DFT results

* wurtzite aluminum nitride (space group P63mc), As interstitial defect, q = -1: PBEsol (remark: rough, as an atom is too loosely held to be harmonic) bond-stretching force constant k between As and its nearest N neighbor 17.3 eV/Å², bond-stretching force constant k between As and its nearest Al neighbor 15.0 eV/Å², k_stretch(As–Al) for the 2nd closest Al atom to As 13.1 eV/Å²